{"formula": "Hf2ZrRu3Co3Al3", "sg": "Imm2, orthorhombic", "xc": "r2SCAN+rVV10", "formation energy [eV per atom]": -0.66}
{"formula": "HfS", "sg": "I41md", "case": "(110) surface, 13.1 Å film", "xc": "DFT-LDA", "vacuum work function [eV]": 2.96}
{"formula": "MnBi2S4", "sg": "P-1, triclinic", "case": "Fe_Mn center (site 2 of 2), 1 in 4", "xc": "r2SCAN meta-GGA", "remark": "not the ground state", "lattice parameter a [Å]": 3.922, "b [Å]": 6.625, "c lattice constant [Å]": 13.61, "average of the 6 shortest interatomic distances from the doping site [Å]": 2.578, "lattice volume change on a per-atom basis [%]": -0.726}
{"formula": "Mg2CdHgTe3Se", "sg": "P1, triclinic", "xc": "r2SCAN meta-GGA", "polycrystalline shear wave velocity [km/s]": 1.658, "ΘD (elastic) [K]": 173.4}
{"formula": "Hf3Zr2S2Se8", "sg": "Cm, monoclinic", "case": "2D sheet, 1 layer", "xc": "r2SCAN+D3(BJ)", "formation energy [eV per atom]": -1.54}
{"formula": "NpRu2Si2", "sg": "I4/mmm, tetragonal", "xc": "DFT (PBEsol)", "net magnetization [μB/atom]": 0.68}
{"formula": "Ag9Cu", "sg": "P4/mmm, tetragonal", "xc": "PET-OMAD-S (machine-learned potential)", "G_VRH [GPa]": 38.71, "Hill-averaged Young's modulus [GPa]": 104.5, "elastic stiffness coefficient c11 [GPa]": 175.2, "elastic stiffness coefficient c12 [GPa]": 70.67, "elastic stiffness coefficient c13 [GPa]": 103.9, "elastic stiffness coefficient c33 [GPa]": 141.5}
{"formula": "Pt5Al", "sg": "Cmmm, orthorhombic", "xc": "DFT (PBEsol)", "lowest zone-center optical phonon frequency (negative if imaginary) [cm-1]": 90.39}
{"formula": "YMnAu4", "sg": "P4/mmm, tetragonal", "xc": "DFT-LDA", "DOS within ~0.2 eV of EF [states/eV per atom]": 0.354, "spin polarization around the Fermi energy [%]": -8.73, "maximum site-projected spin moment [Bohr magnetons]": 3.952}
{"formula": "Cs4BeP2(11-20)", "sg": "R-3m, rhombohedral", "case": "9.0 Å film", "xc": "r2SCAN+SOC", "EA [eV]": 1.52}
{"formula": "ScZr5N6", "sg": "C2/m, monoclinic", "case": "O_N center (site 1 of 2), 1 in 18", "xc": "r2SCAN meta-GGA", "lattice parameter a [Å]": 5.595, "b [Å]": 9.702, "c lattice constant [Å]": 5.600, "average of the 6 shortest interatomic distances from the doping site [Å]": 2.359, "lattice volume change on a per-atom basis [%]": 0.047}
{"formula": "NaBGeO4", "sg": "I-4", "case": "(100) surface, 7.2 Å film", "xc": "HSEsol+SOC", "EA [eV]": 1.68}